We ran HISS on substitutional N at the O site in amorphous InGaZnO₄ quenched at 270 K/ps (O site with Ga–O = 1.82 Å and In–O = 2.14, 2.32 Å before defect formation) (remark: a learned potential made the glass; not checked against measurements, and a related check on crystals missed; one site in one model) and found that its reaction energy of filling the O vacancy (negative if favourable) (from ½N2, charge 0 when empty and -1 when filled, Fermi level at the conduction band minimum) is -0.12 eV and its reaction energy of filling the O vacancy (negative if favourable) (from ½N2, charge +2 when empty and -1 when filled, Fermi level at the conduction band minimum) is -0.65 eV.
When conversion of the ring species cyclo[CH(O)CHCHCHCH]* to cyclo[CCHCH(O)CHCH]* with release of H* onto W(110) is calculated with rev-vdW-DF2, the C-H distance in the transition state (breaking bond) is 1.58 Å, the magnitude of the transition state's imaginary frequency (rigid slab) is 1103 cm-1, the net Bader charge on the adsorbate in the transition state is -1.97 e and the zero-point correction to the forward barrier is -0.16 eV.
When the gas-phase dissociative electron attachment e⁻ + Hmmp → CH3OCH2C(CH3)2 + OH⁻ (parent molecule: 1-methoxy-2-methyl-2-propanol) is calculated with ωB97M-V//ωB97X-D3(BJ) (remark: not checked against measurements), the thermochemical threshold energy at 0 K is 2.42 eV.
We ran DFT-PBEsol on anatase-phase TiO₂ in which zirconium replaces 1 of the titanium atoms in 8 formula units ((001) film at -2% biaxial strain, space group P2, the ideal anatase cell's axes a ≤ b, single domain at 0 K and fixed strain) (remark: the same calculation in r2SCAN+rVV10 missed its lab check; its symmetry isn't settled) and found that its permittivity between fields of ±1 MV/cm (normal to the film) is 27.3, its polarization induced by 1 MV/cm (normal to the film) is 2.33 μC/cm² and its energy density stored at 1 MV/cm (normal to the film) is 1.16 J/cm³.
We ran PBEsol ΔSCF on r²SCAN+rVV10 geometries on a surface Ge atom (bonded to 3 Ge, and to Hf of the adsorbate; 0.3 Å below the adsorbate-free surface's top heavy atom) beside the adsorbed product of the step Hf(NMe2)4 → Hf(NMe2)3* + NMe2* on p(2×2) asymmetric-dimer reconstruction of clean Ge(100) (θ = 0.78 nm⁻²) (remark: its lab check passed, but had no case like this; a 3p hole stands in for the 3d one; the product may have lower forms) and found that its core-level Ge 3d5/2 binding energy (from the vacuum level of the adsorbate-free surface, calibrated to one measured line) is 33.50 eV and its core-level Ge 3d5/2 binding-energy shift (relative to the substrate's own line) is -0.33 eV.
We ran HSE06 (partly with r²SCAN force constants) + T-matrix and Boltzmann transport on substitutional F on the O site (F_O) in α-Al₂O₃ (charge state +1, free-carrier scattering neglected, directionally averaged) (remark: the same calculation in r2SCAN missed its lab check on dopants that give free carriers; the defect's scattering is probably a little low) and found that its lattice thermal conductivity at 300 K (1e17 defects/cm³) is 37.3 W/(m K), its lattice thermal conductivity at 300 K (1e18 defects/cm³) is 37.3 W/(m K), its lattice thermal conductivity at 300 K (1e19 defects/cm³) is 37.1 W/(m K), its lattice thermal conductivity at 300 K (1e20 defects/cm³) is 35.0 W/(m K) and its lattice thermal conductivity at 300 K (1e21 defects/cm³) is 25.9 W/(m K).
We ran transition-state theory on ωB97M-V//PBE0-D3(BJ) on the gas-phase reaction W(NEtMe)6 + NH3 → W(NH2)(NEtMe)5 + HNEtMe (remark: not checked against measurements; the barrier from the reactants' complex may be much higher) and found that its log10 of the rate per molecule in s⁻¹ under 100 Pa of the co-reactant (200 °C) is -27.6, its log10 of the rate per molecule in s⁻¹ under 100 Pa of the co-reactant (300 °C) is -22.6 and its log10 of the rate per molecule in s⁻¹ under 100 Pa of the co-reactant (400 °C) is -19.0.
When a neutral K atom interacting with a neutral Co atom in vacuum (lowest state found, V(r)/(Z_1Z_2e²/4πε_0r)) is calculated with scalar-relativistic r²SCAN (remark: not checked against measurements; r2SCAN's free Co atom has a configuration that isn't the lowest in CCSD(T)), the screening function (0.8 Å apart) is 0.0178, the screening function (0.9 Å apart) is 0.0120, the screening function (1 Å apart) is 0.00832, the screening function (1.1 Å apart) is 0.00577, the screening function (1.2 Å apart) is 0.00394 and the screening function (1.3 Å apart) is 0.00265.
We ran r²SCAN+rVV10//rev-vdW-DF2 on the loss of one H atom from adsorbed CH₃NH₂ to the Mo(321) surface, leaving CH₂NH₂* and H* (remark: not checked against measurements) and found that its reaction energy (each species adsorbed separately) is -0.86 eV.
When interstitial O in amorphous In-Ga-Zn oxide (In:Ga:Zn = 3:1:2) (at a site where it rests at charge 0 as a peroxide ion, with O bonded to Zn at 2.16 Å, In at 2.21 Å, In at 2.40 Å, and O bonded to In at 2.12 Å, In at 2.25 Å) is calculated with DD-PBE0 (remark: a learned potential made the glass; not checked against measurements, and a related check on crystals missed; one site in one model; includes a lasting rearrangement of the glass), the transition level below conduction band (0/-2) is 1.22 eV and the transition level above valence band (0/-2) is 1.79 eV.
When substitutional N on the O site in amorphous In-Ga-O (In:Ga = 1:5) (O site with initial bond lengths O–Ga 1.91, 2.06, 2.07 Å and O–In 2.33 Å, Fermi level at the CBM, chemical potentials from ½N₂ and ½O₂) is calculated with DD-PBE0 (remark: a learned potential made the glass; not checked against measurements, and a related check on crystals missed; one site in one model), the formation energy (charge +1) is 6.86 eV and the formation energy (charge -1) is 2.58 eV.
When MeCHO adsorbed on β-Si3N4(0001) with 6.0 NH2 and 6.0 NH per nm² (adsorbed without dissociation, 0.67/nm²) is calculated with r²SCAN+rVV10 (remark: at best metastable, as a reacted form is lower in r2SCAN+rVV10), the deformation energy of the surface is 0.01 eV, the deformation energy of the adsorbate is 0.00 eV, the interaction energy of the deformed adsorbate and surface is -0.44 eV and the nonlocal dispersion term of the adsorption energy is -0.18 eV.
When the reaction SiMe2(NMe2)2 → SiMe2(NMe2)* + NMe2* (SiMe2(NMe2)2 = bis(dimethylamino)dimethylsilane) on bare Co(0001) (0.84 nm² cell, gas at 10 Pa) is calculated with transition-state theory on rev-vdW-DF2//r²SCAN+rVV10 (remark: this method missed its lab check on sticking probabilities; crowded by its periodic images; with estimated vibrations), the log10 of the rate constant of the reaction from the adsorbed state in s⁻¹ (250 °C) is 4.0.
When a Ga atom (bonded to 4 O at 1.84 to 1.91 Å) in amorphous indium gallium zinc oxide with an atomic ratio of In:Ga:Zn = 2:1:1 (defect-free, melt-quenched sample 4) is calculated with LAK on r²SCAN geometries (remark: such values missed their lab check; a learned potential made the glass), the quadrupole coupling C_Q of ⁷¹Ga is 12.1 MHz.
We ran HSE06-D3(BJ) on r²SCAN+rVV10 geometries on one Si atom on free-standing pristine monolayer h-BN (remark: barely checked against measurements) and found that its binding energy (at its deepest site, against the free atom, positive if bound) is 0.78 eV.
When gaseous WOCl2 (name: dichlorooxotungsten) is calculated with r²SCAN-D4//ωB97X-D3(BJ) (remark: not checked against measurements; a ground state's spin is unsure), the vertical ionization energy is 8.81 eV, the adiabatic ionization energy is 8.54 eV, the vertical electron affinity is 1.78 eV and the adiabatic electron affinity is 1.82 eV.
We ran ωB97X-D3(BJ) on gaseous Zr(NH2)2(NMe2)2⁻ (doublet, anion of: diamidobis(dimethylamido)zirconium) (remark: more diffuse functions might bind the anion more; the ion is at best metastable) and found that its Zr-N distance (center to ligand) is 2.127 Å, its smallest N-Zr-N angle is 96 degrees and its largest N-Zr-N angle is 130 degrees.
We ran HSE06 on r²SCAN geometries on an O atom (neighbours Ga at 1.84 Å (which has 3 O), Ga at 1.93 Å (5 O), In at 2.14 Å (5 O); 5.65 Å from the defect) at an O vacancy holding one H (charge 0; as H on metal; the missing O was bonded to 1 Ga and 3 Zn; nearest metals Ga at 1.8 Å, Zn at 2.0 Å, Zn at 2.0 Å, Zn at 2.6 Å and In at 3.3 Å) in amorphous indium gallium zinc oxide with an atomic ratio of In:Ga:Zn = 1:3:6 (remark: a learned potential made the glass; this form is never the stable one in HSE06) and found that its net s spin on the atom (in its PAW sphere) is 0.006 electrons and its net p spin on the atom (in its PAW sphere) is 0.078 electrons.
When dimethylbis(methylcyclopentadienyl)hafnium adsorbed on a full inhibitor layer of butanethiol (bound by BuSH + OH* → C4H9S* + H2O; 3.3 per nm²) on a-HfO₂ with a surface OH coverage of 6.7 per nm² (slab cell with a surface area of 1.19 nm²) is calculated with transition-state theory on optB88-vdW//r²SCAN+rVV10 (remark: not checked against measurements; one patch of a glass that a learned potential made; with estimated vibrations), the Arrhenius activation energy of molecular desorption (250 °C) is 0.97 eV, the log10 of the rate constant of molecular desorption in s⁻¹ (150 °C) is 6.7, the log10 of the rate constant of molecular desorption in s⁻¹ (250 °C) is 9.0 and the log10 of the rate constant of molecular desorption in s⁻¹ (350 °C) is 10.5.
We ran r²SCAN+rVV10 on an isolated TiO₂(001) slab of 6 cation layers cleaved from bulk anatase (I41/amd) (εxx = εyy = +2%, clean slab) (remark: not checked against measurements) and found that its in-plane stress along the cell's 3.85 Å edge (of the equally strained bulk crystal, positive if tensile) is 6.21 GPa, its in-plane stress perpendicular to the cell's 3.85 Å edge (of the equally strained bulk crystal, positive if tensile) is 6.24 GPa, its in-plane shear stress magnitude along the cell's 3.85 Å edge (of the equally strained bulk crystal) is 0.03 GPa, its surface stress along the cell's 3.85 Å edge (positive if tensile) is -1.38 N/m, its surface stress perpendicular to the cell's 3.85 Å edge (positive if tensile) is 5.15 N/m and its magnitude of the shear surface stress along the cell's 3.85 Å edge is 0.01 N/m.
When an O atom (bonded to 1 Ga and 3 Zn; to 1 Ga and 2 Zn without the defect; 2.76 Å from the defect) at an O vacancy holding two H (charge +2; as one H on metal and a hydroxyl; the missing O was bonded to 2 Ga and 1 Zn; nearest metals Ga at 1.8 Å, Zn at 1.9 Å, Ga at 2.0 Å, Ga at 3.2 Å and Ga at 3.4 Å) in amorphous In-Ga-Zn oxide (In:Ga:Zn = 1:1:4) is calculated with HSE06 on r²SCAN geometries (remark: such values missed their lab check; a learned potential made the glass), the quadrupole coupling C_Q of ¹⁷O is -3.64 MHz.
When the reaction Ru(CO)₂(PH₃)(g) + e⁻ → Ru(CO)(PH₃)⁻(g) + CO⁺(g) + e⁻ is calculated with B2GP-PLYP-D3(BJ)//ωB97X-D3(BJ) (remark: not checked against measurements), the thermochemical threshold energy at 0 K is 15.02 eV.
We ran LAK on r²SCAN geometries on an O atom (bonded to 2 In and 1 Ga; 3.68 Å from the defect) at interstitial H (charge -1; as a hydroxyl; nearest metals In at 2.5 Å, In at 2.7 Å, Ga at 2.8 Å, In at 2.8 Å and In at 2.9 Å) in amorphous indium gallium zinc oxide with an atomic ratio of In:Ga:Zn = 2:2:1 (remark: such values missed their lab check; a learned potential made the glass; metals trap two of the electrons, and in HSE06 such forms are almost never as stable as charge +1) and found that its quadrupole coupling C_Q of ¹⁷O is 4.75 MHz.
When an O atom (bonded to 4 In; 3.62 Å from the defect) at an O vacancy (charge 0; the missing O was bonded to 4 In; nearest metals In at 1.6 Å, In at 2.0 Å, In at 2.2 Å, In at 2.6 Å and Ga at 3.7 Å) in amorphous indium gallium zinc oxide with an atomic ratio of In:Ga:Zn = 4:1:1 is calculated with DFT-r2SCAN (remark: not checked against measurements; a learned potential made the glass; it may ionize in a larger cell; with the core hole its sign may differ), the initial-state O 1s binding-energy shift (relative to its element's mean in the defect-free film) is 0.23 eV and the initial-state O 1s binding-energy shift (relative to the same atom without the defect) is -0.02 eV.